LDA gives Al substituting for Zn in HgZnSe2 (P-4m2) (1 in 8) (remark: doubtful: it includes the strain energy of another functional's geometry) a ΔE_sub of -0.1 eV. PBEsol gives Li incorporated on the As sublattice in cadmium arsenide (CdAs2) (I4122, no. 98) (1 in every 16 substituted) a ΔE_sub of 0.9 eV. AM05 gives Cr incorporated on the vanadium sublattice in V-Zn compound VZn7 (Fm-3m, no. 225) (1 in every 4 substituted) (remark: doubtful: it includes the strain energy of another functional's geometry) a ΔE_sub of 0.6 eV. r2SCAN predicts that S incorporated on the P sublattice in strontium rhodium phosphide (SrRh2P2) (I4/mmm, no. 139) (1 in every 10 substituted) has a ΔE_sub of 0.0 eV. PBEsol gives Ge incorporated on the In sublattice in Sc-Pt-In compound ScPt6In (P4/mmm, no. 123) (1 in every 4 substituted) a ΔE_sub of 0.4 eV. PBEsol gives Ta substituting for Ti in Zn2TiO4 (P4322) (1 in 4) a ΔE_sub of 1.4 eV. HSE06 gives As incorporated on the Se sublattice (next to 3 Ba, 2 Ca and 1 Sr) in ordered Ba0.5Sr0.25Ca0.25Se (P2/m, no. 10) (1 in every 24 substituted) a ΔE_sub of 3.0 eV. r2SCAN+rVV10 gives Hg incorporated on the Au sublattice in Y-Au-Ag compound Y6AuAg5 (P2/m, no. 10) (1 in every 4 substituted) a ΔE_sub of 0.6 eV. r2SCAN+SOC predicts that Si incorporated on the As sublattice (6-fold site) in strontium calcium zinc arsenide (SrCaZnAs2) (Cmc21, no. 36) (1 in every 12 substituted) has a ΔE_sub of 2.5 eV. OFR2 predicts that Hg incorporated on the In sublattice in A15 Nb3In (1 in every 8 substituted) has a ΔE_sub of 0.5 eV. PBEsol gives Sr incorporated on the Ba sublattice (site 1 of 2) in barium titanium oxide (BaTiO3) (C2221, no. 20) (1 in every 6 substituted) a ΔE_sub of 0.1 eV. PET-OMAD-S (machine-learned potential) gives P substituting for Te (site 3 of 3) in Sc5SiTe5 (P-1) (1 in 15) a ΔE_sub of 0.2 eV. r2SCAN gives W incorporated on the Li sublattice in Li-Zr compound LiZr3 (I4/mmm, no. 139) (1 in every 8 substituted) a ΔE_sub of 0.2 eV. SevenNet-l3i5 (machine-learned potential) predicts that Bi incorporated on the Cd sublattice (site 2 of 2) in beryllium cadmium oxide (BeCd3O4) (Pmn21, no. 31) (1 in every 12 substituted) has a ΔE_sub of 0.3 eV. HSE06 predicts that Zr incorporated on the W sublattice in Ti-Ta-W compound TiTa6W (Pm-3, no. 200) (1 in every 4 substituted) has a ΔE_sub of 0.6 eV. r2SCAN gives Sn incorporated on the Si sublattice in chromium aluminum silicide (Cr4Al13Si4) (I-4m2, no. 119) (1 in every 8 substituted) (remark: doubtful) a ΔE_sub of 1.5 eV. r2SCAN gives P incorporated on the S sublattice (next to 1 Mo and 2 Nb) in a sheet of NbMoS2Se2 (1 in every 12 substituted) a ΔE_sub of 2.0 eV. AM05 predicts that Cr incorporated on the Ir sublattice in calcium iridium oxide (CaIrO3) (P6322, no. 182) (1 in every 6 substituted) (remark: doubtful: it includes the strain energy of another functional's geometry) has a ΔE_sub of -3.8 eV. r2SCAN predicts that Hf incorporated on the Sc sublattice (12-fold site) in scandium oxide (Sc4O) (Pm-3m, no. 221) (1 in every 32 substituted) has a ΔE_sub of 0.0 eV. r2SCAN+D3(BJ) gives P incorporated on the Se sublattice (site 3 of 3) in ordered LiTaSe1.5S0.5 (P3m1, no. 156) (1 in every 12 substituted) a ΔE_sub of 0.8 eV. PBEsol gives Ag incorporated on the Co sublattice in cobalt hafnium silicide (Co2HfSi2) (I4/mmm, no. 139) (1 in every 10 substituted) a ΔE_sub of 2.5 eV. GAM predicts that Fe incorporated on the Si sublattice in A15 Cr3Si (1 in every 8 substituted) (remark: doubtful: it includes the strain energy of another functional's geometry) has a ΔE_sub of 3.6 eV. r2SCAN gives Bi incorporated on the Si sublattice in zirconium silicide (Zr2Si) (I4/mcm, no. 140) (1 in every 8 substituted) a ΔE_sub of 1.7 eV. SevenNet-l3i5 (machine-learned potential) predicts that P substituting for Se in W2SSeTe2 (P3m1) (1 in 4) (remark: doubtful: it includes the strain energy of another functional's geometry) has a ΔE_sub of 0.3 eV.